Task: estimate the rev-vdW-DF2 result for the band of the symmetric In-C stretch of CH3 bonded to In (one mode per cell) at the reacting site after the step O-SiMe3* + InMe3 → O-InMe2* + SiMe4 (earlier: SiMe3(NMe2) binds at O-H and loses NMe2 as HNMe2) on OH-terminated α-cristobalite SiO₂(101) with 4.9 single Si-OH groups per nm² (1.6 nm² cell) (remark: not checked against measurements; the product may have lower forms; less sure, as it couples to atoms that were held).
Answer: IR intensity per cell from the dynamic dipole normal to the surface 3.6 km/mol

Q: What does harmonic transition-state theory on RPBE//rev-vdW-DF2 give for the elementary step HCOOH* → HCO* + OH* over Ru(101̄5) at an (EtCp) precoverage of 1.8 per nm² (1.69 nm² cell)?
A: The lg(k_rev/s⁻¹) at 300 °C, site-normalised, unit coverages is 2.0.